Calculated properties

crystal & space group & case & method & remark & result \\
\hline
Ga3Li & R-3m, No. 166 & neutral antisite Ga on the Li sublattice, biaxially strained by -1.6% in the (111) plane, cell of 36 atoms & DFT-PBE & - & D(E) averaged from about 0.4 eV below to about 0.4 eV above E_F 0.343 states/eV per atom \\
Ag3AuMg4 & Im-3m, No. 229 & Cu substitutional on Mg, 1/16 substitution & DFT (r2SCAN) & doubtful & D(E) averaged from about 0.4 eV below to about 0.4 eV above E_F 0.304 states/eV per atom \\
MoSe8TaW2 & Pmm2, No. 25 & - & GFN1-xTB (tight binding) & - & D(E) averaged from about 0.4 eV below to about 0.4 eV above E_F 0.288 states/eV per atom \\
MnTaSe2Te2 & P-6m2 & Mg substituting for Mn, 1 in 4 & rVV10 & not the ground state & D(E) averaged from about 0.4 eV below to about 0.4 eV above E_F 0.637 states/eV per atom; electron spin polarization in an energy window around E_F 7.62 %; total spin magnetic moment of the cell 6.766 μB; largest on-site spin moment 2.488 μB \\
CTaW & P3m1, No. 156 & neutral antisite W on the Ta sublattice, 27-atom simulation cell & r²SCAN+SOC & - & D(E) averaged from about 0.4 eV below to about 0.4 eV above E_F 0.356 states/eV per atom \\
ZrTi4N5 & R-3m & B substituting for N (site 1 of 3), 20% B & DFT (r2SCAN) & - & D(E) averaged from about 0.4 eV below to about 0.4 eV above E_F 0.349 states/eV per atom \\
Pt4RuIrNi2Si8 & Cm & - & DFT-PBEsol & - & D(E) averaged from about 0.4 eV below to about 0.4 eV above E_F 0.266 states/eV per atom; alloy formation enthalpy from the Pm parent compounds Pt2IrNiSi4 and Pt2RuNiSi4 0.539 meV/atom \\
ordered PtNiGe0.75Si1.25 & Pm, No. 6 & Co substitutional on Ni (next to 4 Pt and 6 Si), 1/8 substitution & DFT (r2SCAN) & - & D(E) averaged from about 0.4 eV below to about 0.4 eV above E_F 0.254 states/eV per atom \\